## InGaZnO4 in a low-density amorphous state at 4.75 g/cm³, O atom (neighbours Ga at 1.84 Å (which has 4 O), Ga at 1.90 Å (4 O), In at 2.11 Å (4 O); 2.3 Å from the defect) at an O vacancy (charge +2; the missing O was bonded to 1 In and 2 Ga; nearest metals In at 2.5 Å, Ga at 2.6 Å, Ga at 2.8 Å, Zn at 3.3 Å and Zn at 3.3 Å)
LAK on r2SCAN geometries results
remark: such values missed their lab check; a learned potential made the glass
¹⁷O quadrupolar coupling constant C_Q: 5.85 MHz
electric field gradient asymmetry parameter: 0.17

## [Mo(NH3)(H2O)5]³⁺ in aqueous solution, octahedral quartet, three unpaired electrons
ωB97M-V/SMD//B3LYP-D4 with no outer waters results
Wiberg index of the molybdenum–ammine bond: 0.45
WBI_min(Mo–OH2): 0.33
maximum Mo–OH₂ Wiberg bond index: 0.37

## amorphous HfO2 with a surface OH density of 6.7 nm⁻², surface Hf atom (bonded to 6 O, and to N of the adsorbate; 3.2 Å below the adsorbate-free surface's top heavy atom) beside intact adsorbed trimethyl(pyrrolidino)silane, adsorbate coverage of 0.84 per nm²
r2SCAN+rVV10 results
remark: one small patch, and a learned potential made the glass
shortest Hf–O bond: 2.02 angstrom
largest bonded Hf–O distance: 2.28 angstrom
r(Hf_surf–N_ads): 2.68 angstrom

## reactant complex of the gas-phase ligand exchange NiCp2 + Al(CH3)3 → Ni(CH3)Cp + Al(CH3)2Cp, triplet spin state
ωB97M-V//ωB97X-D3(BJ) results
remark: not checked against measurements
ΔH_298 with respect to the isolated reactants: -19.0 kJ mol⁻¹

## the reaction Ru(C2H5)(CO)* → Ru(C2H5)* + CO* on Ru(10-15)
r2SCAN+rVV10//rev-vdW-DF2 results
remark: this method puts whole depositions too far uphill
reaction energy for separately adsorbed reactants and products: -0.35 eV

## CF4(ads) on Co(0001)
r2SCAN+rVV10//rev-vdW-DF2 results
remark: the same calculation in rev-vdW-DF2 missed its lab check on binding energies
ΔG of adsorption at 200 °C and a pressure of 10 Pa, harmonic adsorbate model: 0.83 eV
ΔG of adsorption at 300 °C and a pressure of 10 Pa, harmonic adsorbate model: 1.04 eV
ΔG of adsorption at 400 °C and a pressure of 10 Pa, harmonic adsorbate model: 1.23 eV

## Ir (Fm-3m), Ar on Ir's site
LAK + defect scattering theory results
residual resistivity per atomic percent in the dilute limit: 5.44 μΩ cm per at.%

## rock-salt MgO, H–vacancy complex (H(i)–V(Mg)), most stable geometry for each charge state
HSE06 hybrid DFT results
remark: not checked against measurements
V_rel (q = +1, E_F = VBM): 2.9 Å^3
relaxation volume in charge state +1 with the Fermi level at the conduction band minimum: 13.3 Å^3